Within HSE06, V substituting for Cr in Ta2MoCrN4 (P-6m2) (1 in 4) is found to have a DOS within ~0.4 eV of EF of 0.288 states/eV per atom. Within HSE06, intermetallic Pd18Tl2In25 (Cm) (dopant pair: middle) is found to have a DOS within ~0.4 eV of EF of 0.229 states/eV per atom. Ga_Zn in intermetallic Ni4Cu3Zn (I4/mmm) (1-in-4 replacement) was studied in r2SCAN, where its DOS within ~0.4 eV of EF equals 1.079 states/eV per atom. Within PBEsol, a neutral W vacancy in TaW2 (I4/mmm) (27-atom cell) is found to have a DOS within ~0.4 eV of EF of 0.522 states/eV per atom. Within r2SCAN, intermetallic Rh2NiZn4 (I4/mmm) is found to have a DOS within ~0.4 eV of EF of 0.234 states/eV per atom. Within HSE06, Al_Ga in intermetallic Rh7Ga (Fm-3m) (1-in-4 replacement) is found to have a DOS within ~0.4 eV of EF of 0.637 states/eV per atom. Within revTPSS, TaMo2B2 (P4/mbm) is found to have a DOS within ~0.4 eV of EF of 0.458 states/eV per atom. Within rSCAN, intermetallic Ni4CuIn (F-43m) (remark: not the ground state; doubtful) is found to have a DOS within ~0.4 eV of EF of 0.929 states/eV per atom. Rh substituting for Co in CaCo2In9 (P6/mmm) (1 in 6) was studied in HSE06, where its DOS within ~0.4 eV of EF equals 0.247 states/eV per atom. Within HSE06, A15 Nb3Ga (Pm-3n) is found to have a DOS within ~0.4 eV of EF of 0.931 states/eV per atom. Sn_In in strontium indium oxide (Sr3InO) (Pm-3m) (1-in-7 replacement) was studied in vdW-DF2 (remark: doubtful: the average over energy may be far from the value at the Fermi level itself, and can even change the other way), where its DOS within ~0.4 eV of EF equals 0.635 states/eV per atom. Within r²SCAN+SOC, W_V^{0} in niobium vanadium tungsten carbide (Nb2VWC3) (R3m) (28-atom supercell) is found to have a DOS within ~0.4 eV of EF of 0.374 states/eV per atom. C_N in filled β-Mn-type Mo3Ni2N (1-in-4 replacement) was studied in HSE06 (remark: doubtful: the average over energy may be far from the value at the Fermi level itself, and can even change the other way), where its DOS within ~0.4 eV of EF equals 0.472 states/eV per atom. Within r2SCAN, As substituting for Bi in NiBi2 (Pa-3) (1 in 16) is found to have a DOS within ~0.4 eV of EF of 0.474 states/eV per atom. Ni_Cu in intermetallic WPt9Cu2 (P4/mmm) (1-in-8 replacement) was studied in r2SCAN, where its DOS within ~0.4 eV of EF equals 0.867 states/eV per atom and its spin polarisation in the vicinity of the Fermi level equals -2.87 %. F substituting for C (site 2 of 2) in Ta4AlC3 (P63/mmc) (16.7% F) was studied in OFR2, where its DOS within ~0.4 eV of EF equals 0.422 states/eV per atom.